Simulation summary

ZrGeO4 (space group I-4m2), (100) surface, 7.6 Å film / DFT-PBE (remark: doubtful: it includes the strain energy of another functional's geometry) / surface energy per unit area 0.74 J/m²
Hf2ZrMoPb2 (space group Immm), (001) surface, 22.7 Å film / DFT-PBEsol / surface energy per unit area 0.65 J/m²
NaYF4 (space group R-3m, #166), (11-20) surface, 7.7 Å slab / DFT (r2SCAN) (remark: doubtful: it includes the strain energy of another functional's geometry) / surface energy per unit area 0.58 J/m²
Ru2PtNi (space group Pmmm, #47), (110) surface, 8.7 Å slab / MACE-MPA-0 (machine-learned potential) / surface energy per unit area 1.92 J/m²
CdTe, (110) surface, 7.0 Å slab / revPBE (remark: doubtful: it includes the strain energy of another functional's geometry) / surface energy per unit area 0.15 J/m²
Si2CGe (space group R3m), (11-20) surface, 5.1 Å film / DFT-PBEsol / surface energy per unit area 0.88 J/m²
C14 ZrAl2, (10-10) surface, 9.2 Å slab / DFT-PBE / surface energy per unit area 1.68 J/m²
hexagonal close-packed Al, (11-20) surface, 11.4 Å slab / DFT-PBE (remark: doubtful: it includes the strain energy of another functional's geometry) / surface energy per unit area 1.04 J/m²; vs observed: Al (Fm-3m): mean surface energy = 0.98 J/m² (crystal-vapor)
InAlAsSb (space group P3m1, #156), (11-20) surface, 10.8 Å slab / DFT (LDA) (remark: doubtful: it includes the strain energy of another functional's geometry) / surface energy per unit area 0.63 J/m²
2H-AlP, (10-10) surface, 6.7 Å slab / DFT-PBEsol / surface energy per unit area 0.85 J/m²
PtPdSi2 (space group Pmn2_1, #31), (100) surface, 7.1 Å slab / DFT-PBE (remark: doubtful: it includes the strain energy of another functional's geometry) / surface energy per unit area 1.41 J/m²
rhombohedral LaOF, (11-20) surface, 8.0 Å slab / SevenNet-0 (machine-learned potential) / surface energy per unit area 0.75 J/m²
ZrTiO4 (space group P21), (001) surface, 5.1 Å film / RPBE (remark: doubtful: it includes the strain energy of another functional's geometry) / surface energy per unit area 1.96 J/m²
PbCdTe2 (space group R-3m, #166), (11-20) surface, 4.5 Å slab / RPBE (remark: doubtful: it includes the strain energy of another functional's geometry) / surface energy per unit area 0.07 J/m²
InGa2P3 (space group Imm2), (010) surface, 17.7 Å film / DFT-PBEsol / surface energy per unit area 0.83 J/m²
hcp Cu (space group P6_3/mmc, #194), (0001) surface, 6.2 Å slab / DFT-PBE / surface energy per unit area 1.31 J/m²; vs observed: Cu (Fm-3m): mean surface energy = 1.67 J/m² (solid-vapour, used for boundary data at 1065 C)
α-quartz GeO2 (space group P3221), (0001) surface, 5.6 Å film / SevenNet-l3i5 (machine-learned potential) / surface energy per unit area 1.55 J/m²
RuMnO4 (space group Cmmm, #65), (010) surface, 9.6 Å slab / DFT-PBE (remark: doubtful: the cells may be in different spin or electronic states, so their differences needn't come from the stated change) / surface energy per unit area 0.83 J/m²
In3Ga2P3As2 (space group Imm2), (010) surface, 8.1 Å film / DFT (r2SCAN) (remark: doubtful: it includes the strain energy of another functional's geometry) / surface energy per unit area 0.68 J/m²
Al6As2PSb3 (space group Cm, #8), (010) surface, 18.7 Å slab / CHGNet 0.3.0 (machine-learned potential) / surface energy per unit area 0.34 J/m²
MgYAg (space group P-62m, #189), (10-10) surface, 19.6 Å slab / r²SCAN+SOC (remark: doubtful: it includes the strain energy of another functional's geometry) / surface energy per unit area 1.24 J/m²
RbTlTe (space group Pnma, #62), (010) surface, 5.1 Å slab / r²SCAN+D3(BJ) (remark: doubtful: it includes the strain energy of another functional's geometry) / surface energy per unit area 0.25 J/m²
C40 TaSi2 (space group P6_422, #181), (0001) surface, 10.9 Å slab / PW91 (remark: doubtful: it includes the strain energy of another functional's geometry) / surface energy per unit area 2.35 J/m²
LiC (space group Immm, #71), (100) surface, 7.3 Å slab / DFT-PBE / surface energy per unit area 0.47 J/m²